Calculated properties

Crystal  Space group  Case  Theory  Remark  Result
amorphous Si3N4 with 4.3 NH2 and 4.3 NH per nm²  -  reaction N-H* + Mo(NMe2)4 → N-Mo(NMe2)3* + HNMe2 (Mo(NMe2)4 = tetrakis(dimethylamido)molybdenum) at a full inhibitor layer of acetic acid (bound by AcOH + NH2* → C2H3O2* + NH3; 4.3 per nm²), 1.16 nm² cell, gas at 10 Pa  transition-state theory on rev-vdW-DF2//r2SCAN+rVV10  not checked against measurements; its edge-sharing tetrahedra may be unusually reactive; one patch of a glass that a learned potential made; the slab has a lower form; with estimated vibrations  Arrhenius activation energy of the reaction from the adsorbed state (250 °C) 1.94 eV; log10 of the rate constant of the reaction from the adsorbed state in s⁻¹ (250 °C) -6.7; log10 of the reaction probability per collision (250 °C) -20.6
short-circuited V/KNbO3/V heterostructure (tetragonal P4mm film, all layers (001)-oriented)  -  17 cation planes thick, ending in NbO2, bcc V strained to fit the film, abrupt single-domain model, at the interface that the polarization points toward  r2SCAN+rVV10  not checked against measurements; the electrode is strained by up to 5.8%  distance from the film's outermost cations to the electrode's first plane 1.93 Å; buckling of the electrode's first plane 0.00 Å; Bader charge of the nearer half of the electrode 3.90 e/nm²; mean Bader charge of the film's outermost O -1.26 e; greatest height of the film's O beyond its outermost cations -0.03 Å
amorphous SiO2 surface with an OH density of 4.1 nm⁻²  -  reaction O-H* + HfCp(NMe2)3 → O-Hf(C5H5)(NMe2)2* + HNMe2 (HfCp(NMe2)3 = (cyclopentadienyl)tris(dimethylamido)hafnium) at a full inhibitor layer of butyltrihydroxysilane (bound by Si(nBu)(OH)3 + H* → SiC4H11O2* + H2O; 2.8 per nm²), less one molecule per cell,, 1.45 nm² cell  ωB97M-V//r2SCAN+rVV10  not checked against measurements; one patch of a glass that a learned potential made; the slab has a lower form  transition-state energy (relative to the separated reactants) -1.38 eV; shift of the transition-state energy by the inhibitor (inhibited less uninhibited surface, each at its best site) 0.33 eV; reaction energy (from the separated reactants to the adsorbed products) -2.10 eV; reaction energy (from the separated reactants to the separated products) -1.16 eV
monoclinic HfO2  -  La incorporated on the Hf sublattice, charge 0, spin 1/2, about C1 symmetry, nucleus: O with 3 Hf at 2.05 to 2.14 Å, 4.93 Å from the atom with the most spin  PBEsol on HSE06 geometries  -  isotropic ¹⁷O hyperfine coupling a -1.34 MHz; axial ¹⁷O hyperfine coupling b (A∥ = a + 2b) -4.00 MHz; quadrupole coupling eQVzz/h of ¹⁷O 0.58 MHz; net spin on the atom (in its Voronoi cell) 0.025 electrons
C segregated at the Σ7 (21-30)[0001] symmetric tilt grain boundary in hcp Ru  -  one solute atom per 0.61 nm²  r2SCAN  this method missed its lab check  segregation energy from an interstitial site in bulk Ru (negative if bound) (most stable site) -1.30 eV
hydroxylated ZrO2(-111) in the monoclinic phase, with 4.5 bridging OH/nm²  -  reaction C4H12NSi* + H2 → C4H13NSi + H* at a full inhibitor layer of bis(dimethylamino)dimethylsilane (bound by SiMe2(NMe2)2 + H* → SiC4H12N* + C2H7N; 2.3 per nm²), 1.33 nm² cell  rev-vdW-DF2//r2SCAN+rVV10  r2SCAN+rVV10 missed its lab check on layers' densities and losses  reaction energy (from the separated reactants to the separated products) 1.95 eV
interstitial fluorine in amorphous InGaZnO4  -  at a site where it rests at charge -1 as a fluoride ion, with F bonded to Ga at 1.92 Å, Zn at 2.12 Å, Fermi level at the conduction band minimum, against ½F2  HSE06 (relaxed in HSE06)  a learned potential made the glass; not checked against measurements; one site in one model  formation energy (charge -1) -3.17 eV
single Ni atom on freestanding monolayer h-BN with one N vacancy  -  where it lands from below  r2SCAN+rVV10  -  Bader charge of Ni -0.58 e; Hirshfeld moment of Ni 0.59 μB; net spin moment 1 μB; shortest Ni-B distance 1.88 Å
B33 ZrNi  Cmcm  r2SCAN structure, axes a < c < b  LAK + Boltzmann transport with a constant mean free path  not checked against measurements; the lattice has imaginary phonons at 295 K in one or more functionals  transverse orbital magnetoresistance Δρ/ρ (averaged over three axes, with field times mean free path at 100 T nm) 1.0 %; transverse orbital magnetoresistance Δρ/ρ (averaged over three axes, with field times mean free path at 1000 T nm) 29 %; longitudinal orbital magnetoresistance Δρ/ρ (averaged over three axes, with field times mean free path at 100 T nm) 0.55 %; longitudinal orbital magnetoresistance Δρ/ρ (averaged over three axes, with field times mean free path at 1000 T nm) 13 %
rhombohedral Bi2Te3  -  C incorporated on the Bi sublattice  r2SCAN+rVV10  -  distance from the C atom to its nearest neighbour, Te (charge 0) 2.11 Å; displacement of the C atom from the lattice site (charge 0) 1.27 Å; distance from the C atom to its nearest neighbour, Te (charge -1) 2.18 Å; displacement of the C atom from the lattice site (charge -1) 0.86 Å
Ge  Fd-3m  30° Shockley partial dislocation, Burgers vector 1/6⟨112⟩, line along ⟨110⟩, glide plane (111), core structure: glide set, with its core atoms paired along the line, dipole array with cores 19 Å apart  r2SCAN  not checked against measurements  core energy (core radius b) 0.079 eV/Å; line energy (core, elastic and stacking fault parts) 0.386 eV/Å; prelogarithmic elastic factor 0.150 eV/Å; excess volume per unit length 1.9 Å³/Å
gaseous RuBr3  -  -  PBE0-D3(BJ)  -  energy of the sextet relative to the quartet 20.9 kJ/mol; energy of the doublet relative to the quartet 44.6 kJ/mol